VNbO₅ (space group Cm, monoclinic)
functional: PBEsol
remark: doubtful
lattice constant c: 4.011 Å
shortest distance from V to its first shell of neighbours: 1.590 Å